DFT results

According to r²SCAN, BaGd2ZnO5 in Pnma has an electrons per atom (filled shells, Zn 3d) of 9.9, a band centre from the valence band top (filled shells, Zn 3d) of -5.13 eV, an electrons per atom (filled shells, O 2p) of 5.1 and a band centre from the valence band top (filled shells, O 2p) of -2.05 eV.